First-principles data

CdLa3O [Pm-3m, cubic], +2% [110] uniaxial strain, lateral dimensions fixed by PET-MAD-S 1.6 (machine-learned potential) (remark: without LO-TO splitting) => highest-frequency Γ mode without LO–TO splitting 314 cm-1
LaAu2AgZn2 [P-3m1, trigonal] by GGA-PBEsol => average DOS within approximately ±0.2 eV of the Fermi level 0.529 states/eV per atom, GH 28.01 GPa, E_Hill 76.68 GPa, C11 161.4 GPa, C12 86.20 GPa, C13 72.62 GPa
Ta2GaB [P63/mmc, hexagonal] by PET-OMat-S (machine-learned potential) => mean atomic volume 15 Å^3/atom
ordered Mg0.5Hg0.5F2 [P4/mmm, tetragonal] by SevenNet-0 (machine-learned potential) => lowest zone-center optical phonon frequency (negative if imaginary) -100.0 cm-1
NaAg2ScCl6 [R-3] by HSE (remark: doubtful: it includes the strain energy of another functional's geometry) => ΔH_mix relative to Na3ScCl6 (R-3) and Ag3ScCl6 (R-3) -5.176 meV per atom
RuSn [P63/mmc, hexagonal] by HSE => mean atomic volume 19 Å^3/atom
NbPt2 [Immm, orthorhombic], uniaxial [010] strain of +2% by HISS => computed VBM–CBM gap 0.0 eV
half-Heusler TiIrAs [F-43m], at 8 GPa by PBEsol+DMFT => largest long-lived d-shell local moment in the paramagnetic state 0.000 Bohr magnetons, highest instantaneous on-site magnetic moment of the d electrons 1.540 Bohr magnetons
LaFBr2 [P63/mmc, hexagonal], uniaxial [11-20] strain of +1.5% by r2SCAN+D3(BJ) => computed direct band gap 4.113 eV
Mg2Hg2S3Se [P3m1, trigonal] by HSE => lowest zone-center optical phonon frequency (negative if imaginary) 23.81 cm-1
K2AuBrCl3 [Amm2, orthorhombic] by r2SCAN+SOC => ΔH_mix relative to K2AuBr4 (P4/mmm) and K2AuCl4 (P4/mmm) 0.110 meV per atom
Sr2CdO3 [P-3m1, trigonal] by GLLB-SC => computed direct band gap 4.557 eV
BaSrSe2O8 [P-3m1] by LDA (remark: doubtful: it includes the strain energy of another functional's geometry) => ΔEf -1.9 eV per atom
bismuth orthoniobate [Cmc21, orthorhombic] by MACE-MPA-0+D3(BJ) (machine-learned potential) => ΔEf -2.3 eV per atom
Hf4PtPd [P4/mmm, tetragonal], uniaxial [001] strain of -1.2% by r2SCAN+SOC => average DOS within approximately ±0.2 eV of the Fermi level 0.523 states/eV per atom, energy difference ΔE with respect to the unstrained lattice 0.987 meV per atom, uniaxial stress σ (positive in tension) -1.145 GPa
TiAu5 [Cmmm, orthorhombic], pressurized to 15 GPa by BLYP => net magnetization 0.1 μB/atom
ordered MgTe0.5Se0.5 [P4/nmm, tetragonal], superlattice with a 2 + 2 repeat by r²SCAN => ΔEf -1.2 eV per atom
Hf3PtSe8 [P-3m1] by HSE06+D3(BJ) => mean atomic volume 23 Å^3/atom
Zn4As2IBr [I-4], -0.8% biaxial strain in the (100) plane by HSE => computed direct band gap 2.206 eV
ordered Mg0.5Zn0.5O [R3m, rhombohedral], under biaxial strain of +3.6% in the (10-10) plane by LDA => mean atomic volume 12 Å^3/atom
AuGaSnS4 [I-4] by PET-OMAD-S (machine-learned potential) => lowest zone-center optical phonon frequency (negative if imaginary) 34.46 cm-1
Mg2Zn5Te7 [R3m] by r²SCAN => computed VBM–CBM gap 1.9 eV
Lu6CoO12 [R-3, rhombohedral] by r²SCAN => mean atomic volume 12 Å^3/atom
Nb2VCuAu [I4mm, tetragonal] by r2SCAN+SOC => average DOS within approximately ±0.4 eV of the Fermi level 0.669 states/eV per atom
ScAuS2 [P3m1] by r²SCAN => mean atomic volume 21 Å^3/atom
HgN2 [C2/m, monoclinic] by GGA-PBEsol (remark: doubtful: two programs disagree under PBEsol) => mean atomic volume 26 Å^3/atom
tetra-auricupride (AuCu), uniaxial [110] strain of +1% by HSE (remark: without LO-TO splitting) => highest-frequency Γ mode without LO–TO splitting 186 cm-1
La2Y2Pt2O [I4/mmm] by LDA => mean atomic volume 22 Å^3/atom
Cs3KRb2Au3Br3 [Cm, monoclinic], same cell size and shape as Cs3KRb2Au3Cl3 by GGA-PBEsol (remark: without LO-TO splitting) => highest-frequency Γ mode without LO–TO splitting 117 cm-1
ZrSnS3Te [P3m1, trigonal] by rVV10 => computed VBM–CBM gap 0.0 eV
Al3NP2 [P3m1, trigonal], under biaxial strain of -1% in the (0001) plane by r²SCAN => energy difference ΔE with respect to the unstrained lattice 2.439 meV per atom, average in-plane stress (σxx + σyy)/2 (tensile > 0) -2.264 GPa
Ga2AlInAs3Sb [Cm, monoclinic], under biaxial strain of -1% in the (100) plane by r²SCAN => energy difference ΔE with respect to the unstrained lattice 2.370 meV per atom, average in-plane stress (σxx + σyy)/2 (tensile > 0) -1.506 GPa